Calculated properties

Calculations on trigonal ordered WS₁.₂₅Se₀.₇₅ (P3m1) (at 0.5 GPa) with DFT-LDA yield a computed bandgap energy of 0.54 eV.
With DFT (PBEsol), we obtain for trigonal CdZn₇S₄Se₄ (P3m1) a directional harmonic mean hole mass ⟨1/m_h*⟩⁻¹ of 0.402 m0, a G_Hill of 28.35 GPa, a Hill-averaged Young's modulus of 74.71 GPa, a single-crystal elastic constant C11 of 107.1 GPa and a single-crystal elastic constant C12 of 51.24 GPa.
Calculations on monoclinic NiCuAg₃ (Cm) (at 4 GPa) with DFT (PBEsol) yield a volume of 14.0 Å^3/atom.
Calculations on trigonal KLaHgBr₆ (P312) (at 1 GPa) with HSEsol yield a volume of 34.5 Å^3/atom.
With r2SCAN meta-GGA, we obtain for MgHf3P4 (Pm-3m) a volume of 18.1 Å^3/atom.
Calculations on monoclinic WAlS₄ (C2/m) with PET-MAD-S 1.6 (machine-learned potential) yield a volume of 18.9 Å^3/atom.
With DFT (PBEsol), we obtain for trigonal CsRbCd₂As₂ (P-3m1) a volume of 32.8 Å^3/atom.
With DFT-LDA, we obtain for Ni2AuIn3 (Cmmm) a density of states within about 0.2 eV of the Fermi energy of 0.512 states/eV per atom.
Calculations on monoclinic BaSrMo₂O₈ (Pm) (-0.8% biaxial strain in the (100) plane) with PET-OMAD-S (machine-learned potential) yield a lowest optical phonon frequency at Γ (imaginary shown as negative) of 41.72 cm-1.
With r2SCAN meta-GGA, we obtain for triclinic Lu₅ScTaO₁₂ (P1) a ΔE_f of -3.63 eV atom⁻¹.
Calculations on SnCd4Se5 (I-4) (+3% biaxial strain in the (001) plane) with WC yield a computed bandgap energy of 1.25 eV.
When unstrained MnNiO3 (R-3) is measured, the ordered moment is 2.2 μB (for Mn, neutron diffraction). Calculations on ilmenite-type MnNiO₃ (-3% biaxial strain in the (0001) plane) with MGGAC yield a maximum spin magnetic moment on a single atom of 2.681 μ_B.
With DFT (PBEsol), we obtain for rhombohedral B₇NP₆ (R3) a ΔE_f of -0.42 eV atom⁻¹.
With r2SCAN+D3(BJ)-ATM, we obtain for tetragonal Cs₂KRbTe₂ (P-4m2) a volume of 53.8 Å^3/atom.
Calculations on tetragonal Cu₂MnSiSe₄ (I-42m) (+1.6% biaxial strain in the (001) plane) with rMGGAC yield a net magnetization of 0.62 μ_B/atom.
With HSE06+D3, we obtain for rhombohedral TiSHI (R3m) a density of 5.052 g/cm^3, a mean NN distance of 2.290 angstrom, a cell length a of 3.426 angstrom, a lattice parameter c of 20.16 angstrom and an average nearest-neighbor distance at the 6-coordinate S site of 2.496 angstrom.